{"formula": "3C-CSi", "sg": "F-43m", "case": "complex of a missing carbon atom and hydrogen at an interstitial site, 3C polytype, charge 0, spin 1/2, about C2v symmetry, nucleus: H with 2 Si at 1.63 to 1.66 Å, part of the defect, 1.63 Å from the atom with the most spin", "xc": "PBEsol on HSE06 geometries", "remark": "another electronic state than HSE06's", "isotropic component of the ¹H hyperfine tensor [MHz]": -2.23, "¹H anisotropic hyperfine constant b (A∥ = a + 2b) [MHz]": 0.23, "local spin population from Voronoi analysis [electrons]": 0.010}
{"formula": "α-quartz O2Si", "sg": "P3_221", "case": "complex of silicon-site aluminum and hydrogen at an interstitial site, charge +1, spin 1/2, about C1 symmetry, nucleus: H with 1 O at 0.98 Å, part of the defect, 3.33 Å from the atom with the most spin", "xc": "HSE06", "remark": "HSE06, which gave the structure, may spread the hole too far", "isotropic component of the ¹H hyperfine tensor [MHz]": 0.06, "¹H anisotropic hyperfine constant b (A∥ = a + 2b) [MHz]": 1.45, "local spin population from Voronoi analysis [electrons]": -0.001}
{"formula": "monoclinic HfO2", "sg": "P21/c", "case": "vacancy of O next to interstitial H, charge -2, spin 1/2, on the O site with 4 Hf at a mean 2.20 Å, about C1 symmetry, nucleus: H with 3 Hf at 1.96 to 2.49 Å and 1 O at 2.21 Å, part of the defect, 3.56 Å from the atom with the most spin", "xc": "r2SCAN on HSE06 geometries", "isotropic component of the ¹H hyperfine tensor [MHz]": 5.04, "¹H anisotropic hyperfine constant b (A∥ = a + 2b) [MHz]": 2.02, "local spin population from Voronoi analysis [electrons]": 0.012}
{"formula": "α-Al2O3", "sg": "R-3c", "case": "Si on Al's site next to interstitial H, charge +1, spin 1/2, about C1 symmetry, nucleus: H with 2 Al at 1.91 to 1.96 Å and 6 O at 2.01 to 2.06 Å, part of the defect and with the most spin", "xc": "DD-PBE0 on HSE06 geometries", "remark": "this charge is never the stable one", "isotropic component of the ¹H hyperfine tensor [MHz]": 1436, "¹H anisotropic hyperfine constant b (A∥ = a + 2b) [MHz]": 8.24, "local spin population from Voronoi analysis [electrons]": 0.670}